First-principles data

bare Ru(0001), MoCl5 adsorbed on a full inhibitor layer of acetic acid (bound by AcOH → C2H3O2* + ½ H2; 7.6 per nm²), 1.57 nm² cell / r2SCAN+rVV10 (remark: the adsorbed precursor is ionized, so this holds only at about one per cell) / minimum Mo(molecule)–C(inhibitor) distance 3.49 Å / precursor Mo height relative to the top of the undisturbed layer (highest heavy atom) 3.4 Å / Bader charge of the adsorbate -0.75 e